Crystal	Symmetry	Case	Functional	Remark	Result
Mg3RuPd2InGa2	Amm2	-	PBEsol	-	enthalpy of formation -0.4 eV/atom
C6H11Cl3O2	P21/c	external pressure of 4 GPa	HSE06+D3	-	first-shell O bond distance (max.) 0.995 Å; ΔV/V -17.07 %
Fe2ZnSi	P4/mmm	-	vdW-DF2	doubtful: it includes the strain energy of another functional's geometry	enthalpy of formation 0.2 eV/atom
cubic perovskite BaNbO3	-	-	PBEsol	-	D(E) averaged from about 0.2 eV below to about 0.2 eV above EF 0.243 states/eV per atom
Hf4Ru5In	P4/mmm	-	PBEsol	-	compression modulus 207 GPa
Ca4Cd2As2BiSb	Cm	at the lattice parameters of Ca4Mg2As2BiSb	r2SCAN	-	directionally averaged hole effective mass (harmonic mean) 0.345 m₀
PNbO4	C2/c	-	r2SCAN	doubtful: two programs disagree under PBEsol	average P-site bond length (8 nearest neighbors) 2.842 Å
SnTe2	Pa-3	+1.5% biaxial strain in the (111) plane	PBEsol	-	volume 35 Å³/atom
ordered Sn0.5Ge0.125Si0.375	P3m1	external pressure of 1 GPa	r2SCAN	-	ΔV/V -1.802 %
PdRu5Ge3	Amm2	-	HSE06	-	volume 14 Å³/atom
ScO2	C2/m	-2.4% isotropic strain within the (001) plane	r2SCAN+D3(BJ)	doubtful	directionally averaged hole effective mass (harmonic mean) 2.297 m₀
Ca2Ta2O7	Fd-3m	+1.6% uniaxial strain along [111]	HSEsol	-	calculated direct band gap 3.692 eV